DFT results

Formula & Space group & Functional & Result \\
\hline
Rh$_8$PdPt & P4/m & PBEsol & second-order elastic constant C$_{33}$ 436.5 GPa; second-order elastic constant C$_{44}$ 184.0 GPa; Hill-averaged Poisson ratio 0.273; longitudinal wave velocity of the polycrystalline aggregate 5.994 km s⁻¹; transverse sound velocity v$_t$ of the polycrystalline aggregate 3.348 km s⁻¹; elastic-constant Debye temperature T$_D$ 463.2 K \\
Ca$_2$MgSe$_3$ & Immm & LAK & harmonic mean of the directional hole effective masses 0.501 m_e; median optical transition energy 6.543 eV \\
Ag$_2$CuAl$_3$ & P3m1 & PET-MAD-S 1.6 (machine-learned potential) & Hill-averaged shear modulus G$_H$ 32.13 GPa; Young's modulus (Voigt–Reuss–Hill average) 86.55 GPa; second-order elastic constant C$_{11}$ 136.2 GPa; second-order elastic constant C$_{12}$ 69.09 GPa; second-order elastic constant C$_{13}$ 68.18 GPa; second-order elastic constant C$_{33}$ 168.5 GPa \\
PdB & I4$_1$/amd & HSE06 & mean atomic volume 10.6 A^3/atom \\